With LAK on r2SCAN geometries, we obtain for AlSb (F-43m) with O on 6.25% of the Sb sites (1.1×10²¹ cm⁻³) (periodic array of neutral dopants, at the undoped r2SCAN+rVV10 lattice, site symmetry 3m, no spin-orbit coupling) (remark: not checked against measurements) a CBM weight on O of 0.5 % and an energy of the minority-spin conduction band edge relative to the majority-spin edge of 0.050 eV.